1. GeMg56N48Si7 (#22): DFT-r2SCAN average volume per atom 11 Å^3/atom
2. Al2Co (#227), F interstitial (F_i): DFT-r2SCAN binding energy of a single interstitial F atom 2.15 eV, ΔV_rel(F_i) 8.7 Å³, total magnetic moment of the cell with one extra F atom relative to the pristine cell 0.00 μ_B
3. (331)-oriented NbV2 surface (#227): DFT-r2SCAN γ_surf 2.8 J m⁻²
4. Zr3Ge (P42/n), (201) surface: r2SCAN+rVV10 E_vac − E_F 3.5 eV
5. Ag2MgSSe3Si (#8): DFT-r2SCAN average volume per atom 24 Å^3/atom
6. (102)-oriented Ag5Cu surface (#123): DFT-r2SCAN E_vac − E_F 4.3 eV
7. CrO7P2Zn (#2): DFT-HSE06 average volume per atom 11 Å^3/atom
8. YAl3N4 (Cm): DFT-r2SCAN density 3.84 g/cm^3, formation energy with respect to competing phases 279 meV per atom, E_coh 5.70 eV/atom
9. In7AlAs8S32 (I-4): HSEsol computed SOC-corrected band gap 2.91 eV, density 3.38 g/cm^3, formation energy with respect to competing phases 77 meV per atom
10. MnAs2O6 (P-31m): DFT-HSE06 computed band gap 3.6 eV
11. Cu2O5S (#12): r2SCAN+U formation energy from the elements -1.2 eV/atom; vs observed: formation enthalpy = -927.6 kJ/mol, or -1.202 eV/atom (298 K)
12. GaSiO3 (P-31m): DFT-r2SCAN lowest E_f (antisite pair) 2.28 eV
13. AgN2Ta (#122): r2SCAN, of the electrons alone, at long wavelengths index of refraction 2.753, birefringence 0.089
14. (221)-oriented Ge32OsSi31 surface (#215): DFT-r2SCAN (remark: may be polar) γ_surf 1.5 J m⁻²
15. BaNb4O11 (#182), neutral O monovacancy (V_O): DFT-r2SCAN total magnetic moment difference (cell with one vacancy minus perfect cell) 0.00 μ_B
16. NTi: r2SCAN+rVV10 density 5.45 g/cm^3, E_coh 6.88 eV/atom, DOS at E_F 0.403 per eV per atom; vs observed: density = 5.43 g/cm³ (theoretical (fully dense) value), cohesive energy = 6.7 eV per atom (rock-salt)
17. KNaNbO5Sm (#129): DFT-r2SCAN formation energy from the elements -2.9 eV/atom
18. Co2MgSc3 (#123): DFT-r2SCAN largest atomic magnetic moment 1.32 μ_B, magnetisation μ_0M 0.11 T, absolute DOS spin polarization at E_F 86 %, lowest energy among non-FM spin configurations, referenced to FM 12 meV per magnetic atom
19. Ca7Ir16MgO48 (#2): DFT-r2SCAN shear modulus 48 GPa, modulus of elasticity in tension 127 GPa
20. LiO5SiTa (#14): DFT-r2SCAN K_0 135 GPa
21. Y2Fe2Ga2C (C2/m): DFT-r2SCAN elongation of the equilibrium crystal shape 1.05, ECS flatness 1.217, fraction of the Wulff shape covered by the predominant {hkl} family 24 %, weighted surface energy of the Wulff shape 1.45 J m⁻², energy of formation of a 5 nm nanocrystal -0.257 eV/atom, sphericity of the equilibrium crystal shape 0.92
22. AgInSeTe (#24): r2SCAN+rVV10 total magnetic moment per atom 0.0 Bohr magnetons per atom
23. TiO(SO4) (C2/c): DFT-r2SCAN self-trapped hole level depth 2.39 eV, energy gain upon hole self-trapping 1.03 eV
24. AgInTe2 (#122): G0W0 from r2SCAN (with r2SCAN's spin-orbit coupling added) computed direct bandgap E_g,dir (G0W0 with SOC) 0.82 eV, lowest direct bandgap relative to the fundamental bandgap (one-shot GW with spin-orbit interaction) 0.00 eV
25. Co2Ni3 (I4/mmm), (107) surface: DFT-r2SCAN E_vac − E_F 4.8 eV
26. Li2La3Al9 (Immm): DFT-r2SCAN average vacancy-set energy 1.37 eV
27. Lu2Fe3Al (R-3m), (11-23) surface: DFT-r2SCAN E_vac − E_F 3.6 eV
28. wurtz-stannite Ag2CdS4Si: HSEsol formation energy from the elements -0.6 eV/atom
29. (110)-oriented MoSi2-type CuHf2 surface: DFT-r2SCAN E_vac − E_F 4.0 eV
30. BGaMn (#65): DFT-r2SCAN shear modulus 92 GPa, modulus of elasticity in tension 222 GPa
31. GaNSnSr2 (#11): DFT-HSE06 computed band gap 0.1 eV
32. O5Pb3Ti (#11): a fit to the RPA's screening (on r2SCAN's bands) screening wavenumber 1.29 Å⁻¹